| Crystal | Symmetry | Method | Remark | Result | measured |
|---|---|---|---|---|---|
| Ir2 Mn1 Ta1 | I$\bar{4}$m2 | PBEsol | not the ground state | elastic constant C12 257.1 GPa; elastic constant C13 179.5 GPa; elastic constant C33 378.3 GPa; elastic constant C44 148.0 GPa; largest spin moment on one atom 2.265 μB; Poisson's ratio (Hill average) 0.291 | - |
| F1 Ru1 S1 | P3m1 | rVV10 | - | elastic constant C12 64.71 GPa; elastic constant C13 30.52 GPa; elastic constant C33 48.63 GPa; elastic constant C44 13.16 GPa; largest spin moment on one atom 0.361 μB; Poisson's ratio (Hill average) 0.308 | - |
| Al2 In1 Mn1 | I4/mmm | PBEsol | - | elastic constant C12 99.86 GPa; elastic constant C13 54.77 GPa; elastic constant C33 188.2 GPa; elastic constant C44 27.45 GPa; largest spin moment on one atom 2.156 μB; Poisson's ratio (Hill average) 0.332 | - |
| HfMnCoRh | F-43m | PBEsol | - | elastic constant C12 163.3 GPa; elastic constant C44 89.14 GPa; largest spin moment on one atom 3.589 μB; Poisson's ratio (Hill average) 0.357; longitudinal speed of sound in a polycrystal 4.769 km/s; transverse speed of sound in a polycrystal 2.248 km/s | - |
| RbCrSe2 | I-4m2 | r²SCAN | - | elastic constant C12 15.03 GPa; elastic constant C13 23.81 GPa; elastic constant C33 43.73 GPa; elastic constant C44 17.47 GPa; largest spin moment on one atom 3.129 μB; Poisson's ratio (Hill average) 0.292 | - |
| Ga1 Ni1 Pd2 | P4/mmm | r²SCAN | - | elastic constant C12 141.8 GPa; elastic constant C13 158.8 GPa; elastic constant C33 214.9 GPa; elastic constant C44 90.57 GPa; largest spin moment on one atom 0.655 μB; Poisson's ratio (Hill average) 0.342 | - |
| Ag2 Cu1 Rh1 | P4mm | PBEsol | - | elastic constant C12 116.0 GPa; elastic constant C13 143.4 GPa; elastic constant C33 177.1 GPa; elastic constant C44 75.61 GPa; largest spin moment on one atom 0.276 μB; Drude plasma energy (mean over directions) 5.251 eV | - |
| Co1 Pt3 | I4/mmm | PBEsol | - | elastic constant C12 230.3 GPa; elastic constant C13 211.7 GPa; elastic constant C33 364.5 GPa; elastic constant C44 129.5 GPa; largest spin moment on one atom 1.925 μB; Poisson's ratio (Hill average) 0.328 | Co1 Pt3 (L1_2 ordered, Pm-3m): ordered moment = 1.64 μB (for Co, bulk, chemically ordered, polarized neutron scattering) |
| MoNiAl | P-6m2 | PBEsol | - | elastic constant C12 178.0 GPa; elastic constant C13 157.0 GPa; elastic constant C33 234.1 GPa; elastic constant C44 68.97 GPa; largest spin moment on one atom 0.141 μB; Poisson's ratio (Hill average) 0.366 | - |
| C1 Cr1 N1 Zr1 | R3m | PBEsol | not the ground state | elastic constant C12 135.5 GPa; elastic constant C13 133.3 GPa; elastic constant C33 411.1 GPa; elastic constant C44 174.2 GPa; largest spin moment on one atom 1.963 μB; Poisson's ratio (Hill average) 0.222 | - |
| Al1 Co2 Si1 | Fm$\bar{3}$m | PBEsol | - | elastic constant C12 164.7 GPa; elastic constant C44 136.6 GPa; largest spin moment on one atom 0.595 μB; Poisson's ratio (Hill average) 0.282; longitudinal speed of sound in a polycrystal 7.453 km/s; transverse speed of sound in a polycrystal 4.105 km/s | - |
| B1 Tb2 | R$\bar{3}$m | PBEsol | - | elastic constant C12 33.41 GPa; elastic constant C13 21.73 GPa; elastic constant C33 47.63 GPa; elastic constant C44 17.84 GPa; largest spin moment on one atom 6.027 μB; Poisson's ratio (Hill average) 0.335 | - |
| C1 Cr2 Ga1 | C2/m | PBEsol | doubtful: it relaxed to a cell whose proportions differ from the given one's by over 8% | elastic constant C12 93.06 GPa; elastic constant C13 129.2 GPa; elastic constant C33 351.8 GPa; elastic constant C44 46.17 GPa; largest spin moment on one atom 0.651 μB; Poisson's ratio (Hill average) 0.321 | - |
| Co1 Fe1 Ni2 | P4/mmm | PBEsol | - | elastic constant C12 207.6 GPa; elastic constant C13 171.0 GPa; elastic constant C33 348.3 GPa; elastic constant C44 158.1 GPa; largest spin moment on one atom 2.715 μB; Poisson's ratio (Hill average) 0.285 | - |
| MoFeCoSi | F-43m | PBEsol | - | elastic constant C12 227.0 GPa; elastic constant C44 109.1 GPa; largest spin moment on one atom 1.199 μB; Poisson's ratio (Hill average) 0.362; longitudinal speed of sound in a polycrystal 6.578 km/s; transverse speed of sound in a polycrystal 3.056 km/s | - |
| Ti2 V1 W1 | Fm$\bar{3}$m | PBEsol | - | elastic constant C12 132.2 GPa; elastic constant C44 36.20 GPa; largest spin moment on one atom 1.297 μB; Poisson's ratio (Hill average) 0.394; longitudinal speed of sound in a polycrystal 4.734 km/s; transverse speed of sound in a polycrystal 1.978 km/s | - |